* C6* (ring) → C6* (chain) on Ru(0001), chain-C6: a chain of bare carbon atoms, ring-C6: a ring of bare carbon atoms: r2SCAN+rVV10//rev-vdW-DF2 (remark: not checked against measurements) reaction energy (each species adsorbed separately) -0.69 eV
* dissociation of adsorbed BH2F into adsorbed BHF and H on Mo(321): RPBE//rev-vdW-DF2 (remark: not checked against measurements) reaction energy (each species adsorbed separately) -0.55 eV